DFT results

Within RPBE//r2SCAN+rVV10, a neutral Bi atom on Si's site in clean Si(001)-2×1 terminated by a monolayer of P (2.36 nm² cell) (remark: r2SCAN+rVV10 missed its lab check) is found to have a ΔE<sub>seg</sub> (L9 → L2), <0 favourable of -1.05 eV, an E(layer 3, between dimer rows) − E(layer 9) of -0.49 eV, an energy of the atom in the fourth layer between the dimer rows relative to the ninth layer of -0.32 eV, a segregation energy to the 4th atomic layer from the 9th, under a dimer row (negative = energetically favored) of 0.36 eV and a segregation energy to the 6th atomic layer from the 9th (negative = energetically favored) of 0.00 eV.